Simulation summary

Crystal; Symmetry; Case; Method; Remark; Result
bare anatase TiO2(101); -; ordered monolayer of the carboxylic acid C13H23F3O2 (R-COOH → RCOO* + H*, R = 12,12,12-trifluorododecyl, H* on a surface anion), 3.88 molecules per nm², 3 per cell; BEEF-vdW on rev-vdW-DF2 geometries; "not checked against measurements; protons moved, so the layer isn't quite the equation's product"; ΔE_rxn per molecule (vs uncoated surface + gas, negative if favourable) -1.73 eV
O_i near the a-HfO2/a-Al2O3 interface; -; a-HfO2 side, 4.4 Å from interface 2, nearest neighbors 1 Hf and 2 O (q = +2), 3 Hf (q = -2); r2SCAN; "one site in one model; the glass itself may hold the carrier; not converged with the cell's size; the same calculation in HSE06 missed its lab check"; thermodynamic transition level ε(0/-2) relative to the valence band maximum of amorphous HfO2 0.43 eV
CH3CHCHC adsorbed on Al/Cu-terminated η2-CuAl(001) (axes b < c < a); -; -; r2SCAN+rVV10//rev-vdW-DF2; the same calculation in rev-vdW-DF2 missed its lab check; energy of formation from CH4(g) and H2(g) 4.83 eV
amorphous Ga-Zn oxide (Ga:Zn = 5:1); -; O atom (bonded to 3 Ga at 1.84 to 1.98 Å), defect-free, quenched sample 4; r2SCAN; "such values missed their lab check; a learned potential made the glass"; "¹⁷O quadrupole coupling constant (C_Q) 5.38 MHz; asymmetry parameter η of the electric field gradient tensor 0.67"
gaseous Ag(NH3); -; name: amminesilver; binary-encounter-Bethe (BEB) theory on G0W0 levels//ωB97X-D3(BJ); not checked against measurements; "σ_ion (total, electron impact, 8 eV) 0.882 Å²; σ_ion (total, electron impact, 10 eV) 1.52 Å²; σ_ion (total, electron impact, 12 eV) 2.29 Å²; σ_ion (total, electron impact, 15 eV) 3.71 Å²; σ_ion (total, electron impact, 20 eV) 5.68 Å²; σ_ion (total, electron impact, 30 eV) 8.20 Å²"
wz-GaN:Ca,Sn with 12.5% Ca and 12.5% Sn as percentages of all cation sites; -; fully relaxed, one Ga36Ca6Sn6N48 SQS, lowest unconstrained polarization switching pathway found for 48 f.u.; r2SCAN+rVV10; -; "volume per cation at the transition state 25.26 Å³; c/a ratio at the transition state 1.607; calculated energy gap (at the transition state) 0.88 eV"
HZO; Pc; C_O–Ga_Hf, polar orthorhombic phase, Hf and Zr in alternate (001) planes, charge +3, at a 3-fold site of O, C1 symmetry, local vibrational mode: the 4th highest of 4; r2SCAN; "the structure may be metastable in r2SCAN; may lie within the host's longitudinal optical band"; "mode kinetic energy fraction on O at 1.44 Å from the defect's C 0.45; mode kinetic energy fraction on O at 1.43 Å from the defect's C 0.19; mode kinetic energy fraction on O at 1.40 Å from the defect's C 0.16; fraction of the mode's kinetic energy localized on the defect's C atom 0.13"
the reaction CH3OH* + Br* → CH3O* + HBr* on Mo(321) precovered with 6.3 Br per nm²; -; 1.11 nm² cell; harmonic transition-state theory on RPBE//rev-vdW-DF2; -; "log10 of the forward rate constant in s⁻¹ at 200 °C, per site at unit coverages 5.0; log10 of the forward rate constant in s⁻¹ at 300 °C, per site at unit coverages 6.4; log10 of the forward rate constant in s⁻¹ at 400 °C, per site at unit coverages 7.3; common logarithm of the rate constant of the back reaction in s⁻¹ per site, at 300 °C and unit coverages 6.4"
titanium silicon carbide; P63/mmc; Ge_C; r2SCAN; not checked against measurements; Ge impurity formation energy, referenced to bulk Ge and diamond 4.00 eV
substitutional Hf on the Nb site in amorphous NbN; -; site-averaged; r2SCAN; "not checked against measurements; a learned potential made the glass; sites were chosen for an easy hop of the host's atom"; "impurity–vacancy binding energy with a neighboring V_Nb (positive values mean attraction) 0.07 eV; energy barrier for hopping into an adjacent Nb vacancy 1.15 eV; vacancy-assisted diffusion activation energy measured from the Nb self-diffusion value (difference of migration barriers, less the binding to the vacancy) -0.34 eV"
CoSi2; Fm-3m; cleavage on the (210) plane, fluorite-type structure; r2SCAN; "this method missed its lab check; r2SCAN probably overstates the clean faces' magnetism; leaves out plastic flow and lattice trapping"; "Griffith K_Ic for the least tough crack-front direction 0.97 MPa m^0.5; ideally brittle (Griffith) mode I toughness, maximised over crack front orientation 1.01 MPa m^0.5"
short-circuited VN(111)/Zn0.67Mg0.33O(0001)/VN(111) capacitor with a wurtzite film and N-terminated electrodes; -; ferroelectric: 8 cation layers, single domain, ordering: zigzag minority-cation chains, electrodes: rock-salt VN strained to the ferroelectric, interfaces: abrupt; r2SCAN+rVV10; "not checked against measurements; an electrode reconstructed"; "P_⊥ (E = 0, mid-film structure, vs. layered hexagonal) 83.9 μC/cm²; electric displacement at the centre of the film 84.9 μC/cm²; out-of-plane strain at the film center relative to bulk with the same in-plane lattice parameters 0.1 %"
cobalt aluminide; Pm-3m; chemical (antisite) disorder, degree of long-range order 0.00 on a scale from 0 (random) to 1 (ordered), ferromagnetic initial guess; PBEsol; "the lattice partly rebuilt itself on relaxing; a cell changed shape, which a film might not allow"; "magnetic moment magnitude averaged over atoms 0.27 Bohr magnetons; maximum absolute atomic magnetic moment 1.42 Bohr magnetons"
initially bare Si(100), with buckled dimers (p(2×2)), after adding 13.5 F per nm²; -; one impact of a neutral 15 eV Ar atom, incident along the normal, aimed at a point 0.1 Å from the highest atom, which is F, on a line that passes 0.10 Å from F 1.0 Å above the top and 1.01 Å from Si 0.2 Å below the top, slab at 0 K; r2SCAN molecular dynamics; one trajectory, not a mean; "maximum depth d_max of Ar below the topmost host atom (negative above it) -0.81 Å; smallest projectile–F internuclear distance during the collision 1.69 Å; smallest projectile–Si internuclear distance during the collision 2.63 Å"
Ti2AlN; P63/mmc; Pd_Al; r2SCAN; not checked against measurements; solution energy of Pd relative to bulk Pd and bulk Al 0.09 eV
CaCuSn; Imm2; r2SCAN structure, axes a < c < b; PBEsol + Boltzmann transport with a constant mean free path; not checked against measurements; "Δρ_⊥/ρ_0 (orbital, averaged over three axes, Bλ = 100 T·nm) 2.8 %; Δρ_⊥/ρ_0 (orbital, averaged over three axes, Bλ = 1000 T·nm) 88 %; three-axis-averaged longitudinal orbital magnetoresistance at Bλ = 100 T·nm 1.2 %; three-axis-averaged longitudinal orbital magnetoresistance at Bλ = 1000 T·nm 25 %"
4H-silicon carbide; -; Be_Si–Ti_Si, 4H, charge -1, S = 1/2, hexagonal and quasi-cubic Si sites, approx. C1 symmetry; PBEsol on HSE06 geometries; -; "total beryllium spin population 0.05 electrons; total carbon spin population 0.86 electrons; total silicon spin population 0.07 electrons; total titanium spin population 0.02 electrons"
S adatom on the mixed Al/Ru-terminated RuAl(110) surface; -; S at its most stable site, 1.3 atoms/nm²; r2SCAN+rVV10 on rescaled rev-vdW-DF2 geometries; "the same calculation in rev-vdW-DF2 missed its lab check on pure metals; the slab may have a lower magnetic state"; S adsorption energy E_ads referenced to gas-phase H2S minus H2 (negative values are exothermic) -2.28 eV
m-zirconia; -; C_O–Hf_Zr, charge +1, spin 1/2, on the O site with 3 Zr at a mean 2.09 Å, about C1 symmetry, nucleus: O with 1 C at 1.44 Å and 3 Zr at 2.23 to 2.24 Å, 1.44 Å from the atom with the most spin; r2SCAN on HSE06 geometries; -; "¹⁷O quadrupolar coupling constant C_Q -7.17 MHz; site spin magnetisation (Voronoi-cell integration) 0.077 electrons"
O at an interstitial site in amorphous In-Ga-Zn oxide (In:Ga:Zn = 10:1:1 at. ratio); -; site hosting a peroxo group at defect charge 0, each O bound to two In (2.17, 2.21 Å for one and 2.16, 2.24 Å for the other), Fermi level at the bottom of the conduction band, with respect to 1/2 O2; DD-PBE0; "a learned potential made the glass; not checked against measurements, and a related check on crystals missed; one site in one model; includes a lasting rearrangement of the glass"; E_f (q = 0) 0.49 eV
zinc-blende GaAs; F-43m; Si on Ga's site next to a vacancy of As, charge +1, spin 1/2, about Cs symmetry, nucleus: As with 1 Si at 2.39 Å and 3 Ga at 2.49 Å, 2.39 Å from the atom with the most spin; r2SCAN on HSE06 geometries; "this charge is never the stable one; the isotropic part lacks core polarization; in a test radical the isotropic part was over 25% off the all-electron value"; "isotropic hyperfine coupling to arsenic-75 42.6 MHz; axial hyperfine interaction parameter b for ⁷⁵As (where A∥ = a + 2b) 16.6 MHz"
the gas-phase dissociation CuF(hfac) → Cu(hfac) + F; -; hfac: hexafluoroacetylacetonato; r2SCAN-D4//ωB97X-D3(BJ); not checked against measurements; ΔE_diss(0 K) 4.07 eV
polar Pca2₁ phase of HfO2 with 6.25 cat.% Al and 6.25 cat.% Nb; -; (001) layer under equibiaxial strain of 0%, one Hf28Al2Nb2O64 special quasi-random cell, domain-wall-free switching through Pbcm with oxygen displaced across the cation layers; PBEsol; not checked against measurements; "polarization reversal barrier 159.7 meV per formula unit; E_reversed − E_initial (dopants fixed in place) 3.4 meV per formula unit; P_s along c (ΔP/2) 73.2 μC/cm²"
H-transfer step from adsorbed CH3CH2CH2CH2 to the Rh(100) surface, CH3CH2CH2CH2* → CH3CH2CHCH2* + H*; -; -; rev-vdW-DF2; -; "C–H distance in the transition state, breaking bond 1.37 Å; magnitude of the imaginary vibrational wavenumber at the saddle point, slab kept rigid 329 cm^-1; net Bader charge of the adsorbate at the transition state -0.04 e; zero-point energy correction to the forward activation energy -0.10 eV"
amorphous InZnO_x (In/Zn = 5/1); -; "O atom (bonded to 3 In; to 4 In without the defect; 2.61 Å from the defect) at an O vacancy (charge +2; the missing O was bonded to 4 In; nearest metals In at 2.2 Å, In at 2.2 Å, In at 2.4 Å, In at 2.4 Å and In at 3.0 Å)"; LAK on r2SCAN geometries; "such values missed their lab check; a learned potential made the glass"; ¹⁷O quadrupole coupling constant (C_Q) 2.60 MHz
H at an interstitial site in amorphous In-W-Zn oxide (In:W:Zn = 3:1:2 at. ratio); -; 155-atom supercell, sample 3; HSE06 (relaxed in HSE06) + transition-state theory with r2SCAN prefactors; "a learned potential made the glass; the activation energy is too high, to judge by measurements on In-Ga-Zn oxides"; "log₁₀(D / cm² s⁻¹) at 100 °C for E_F = E_CBM, including trapping at q = -1 -18.1; log₁₀(D / cm² s⁻¹) at 200 °C for E_F = E_CBM, including trapping at q = -1 -14.6; log₁₀(D / cm² s⁻¹) at 300 °C for E_F = E_CBM, including trapping at q = -1 -12.3; log₁₀(D / cm² s⁻¹) at 400 °C for E_F = E_CBM, including trapping at q = -1 -10.7"
a-InGaZnO (In:Ga:Zn = 5:1:6); -; "In atom (bonded to 5 O; 3.07 Å from the defect) at interstitial H (charge +1; as a hydroxyl; nearest metals In at 2.6 Å, In at 2.6 Å, Zn at 2.7 Å, Zn at 2.7 Å and In at 3.0 Å)"; HSE06 on r2SCAN geometries; "such values missed their lab check, which had only other elements; a learned potential made the glass"; C_Q(¹¹⁵In) 277 MHz
a-InGaZnO4 (6.9 OH/nm²); -; band of the O-H stretch of hydrogen-bonded OH bonded to two Zn (one mode per cell) at the reacting site before the step O-H* + O-WF5* → (O)2WF4* + HF (earlier: WF6 binds at O-H and loses F as HF), 1.2 nm² supercell; rev-vdW-DF2; one small patch, and a learned potential made the glass; average bond length for the stretching mode 0.979 Å
YAl3N4; Cm; Bi_Y, chemically ordered alloy; DD-RSH-CAM; -; "max. stable charge state q 2 e; lowest stable defect charge state -1 e"
Ru atom inserted into amorphous MgAl2O4; -; q = +3, midgap Fermi level, mean over the most stable site in each supercell; HSE06 on r2SCAN geometries; "not checked against measurements; a learned potential made the glass"; solution energy with a gas-phase Ru atom as reference -1.49 eV
corundum (alumina); -; Cl_O–Zr_Al, charge 0, spin 1, about C1 symmetry, nucleus: Al with 6 O at 1.85 to 2.01 Å, 3.47 Å from the atom with the most spin; r2SCAN on HSE06 geometries; the ground state is unsure; "²⁷Al nuclear quadrupole coupling constant (NQCC) -6.00 MHz; site spin magnetisation (Voronoi-cell integration) 0.005 electrons"
silicon carbodiimide nitride; Aea2; Fe_i; HSE06; "a lower state may be missing; a charge may not be stable; the carriers may be the host's own; this method missed its lab check"; lowest stable defect charge state -3 e